Simulation summary

| crystal | case | theory | remark | result |
|---|---|---|---|---|
| complex of one oxygen vacancy and 2 hydrogen atoms near the a-HfO2/a-InGa3Zn2O8 interface | 2.5 Å from interface 1 on the amorphous InGa3Zn2O8 side | DFT-HSE06 | one site in one model; one charge is only metastable; the glass itself may hold the carrier; this method missed its lab check | thermodynamic transition level ε(+1/0) relative to the valence band maximum of amorphous InGa3Zn2O8 3.05 eV |
| missing O atom with N added, near the boundary of amorphous Al2O3 on amorphous InGa3Zn2O8 | 1.1 Å from interface 1 on the amorphous InGa3Zn2O8 side | DFT-HSE06 | one site in one model; a metastable level; the glass itself may hold the carrier; includes a wider rearrangement of the stack; this method missed its lab check | thermodynamic transition level ε(+3/+2) relative to the valence band maximum of amorphous InGa3Zn2O8 1.88 eV; thermodynamic transition level ε(+2/+1) relative to the valence band maximum of amorphous InGa3Zn2O8 2.43 eV; thermodynamic transition level ε(+1/0) relative to the valence band maximum of amorphous InGa3Zn2O8 2.42 eV |